First-principles data

Compound; Symmetry; System; Functional; Remark; Formation energy with Fermi level in mid gap [eV]
BiScO3; R3c; N on O's site, in the growth that favours it most; r2SCAN with HSE06 band edges; further charges may be stable; 2.98